When the solute W on the (0001) surface of Ru (space group P63/mmc) (unreconstructed, with the B step (close-packed, with a triangular microfacet), on the vicinal (01-19) surface with terraces 10.5 Å wide on average, between A and B steps in turn, one W per 8.1 Å of step) is calculated with DFT-PBEsol (remark: the same calculation in r2SCAN+rVV10 missed its lab check), the energy gain on moving from the preferred terrace site to the preferred step site (positive if more stable at the step) is 0.28 eV, the ΔE_step per unit step length (W, terrace → step) is -34 meV/Å, the log10 of the step-to-terrace site occupancy ratio (most stable site of each, dilute Boltzmann estimate at 25 °C) is 4.7, the log10 of the step-to-terrace site occupancy ratio (most stable site of each, dilute Boltzmann estimate at 200 °C) is 3.0 and the log10 of the step-to-terrace site occupancy ratio (most stable site of each, dilute Boltzmann estimate at 400 °C) is 2.1.
We ran r2SCAN+rVV10 on rescaled PBEsol geometries on adsorbed atomic P on the (110) surface of Mo (space group Im-3m) (unreconstructed, with the step along [1-11], on the vicinal (5 4 -1) surface with terraces 11.5 Å wide, one P per 8.1 Å of step) (remark: this method missed its lab check) and found that its energy gain on moving from the preferred terrace site to the preferred step site (positive if more stable at the step) is 0.32 eV, its ΔE_step per unit step length (P, terrace → step) is -40 meV/Å, its log10 of the step-to-terrace site occupancy ratio (most stable site of each, dilute Boltzmann estimate at 25 °C) is 5.5, its log10 of the step-to-terrace site occupancy ratio (most stable site of each, dilute Boltzmann estimate at 200 °C) is 3.5 and its log10 of the step-to-terrace site occupancy ratio (most stable site of each, dilute Boltzmann estimate at 400 °C) is 2.4.